First-principles data

Within DFT (r2SCAN), the Mg–H complex (Mg_Al–H_i) in wurtzite AlN (P6_3mc) (charge state 0, Cs symmetry) is found to have a bond length H-N (at the defect) of 1.031 Å, a distance H···N (to the nearest acceptor that the defect's H faces) of 2.175 Å and a net spin moment of 0 μB.

The N–H complex (N_P–H_i) in zinc-blende InP (F-43m) (+1 charge state, C_3v configuration) was studied in RPBE at r²SCAN's lattice, where its bond length H-N (at the defect, 64-site cell, one k-point) equals 1.032 Å.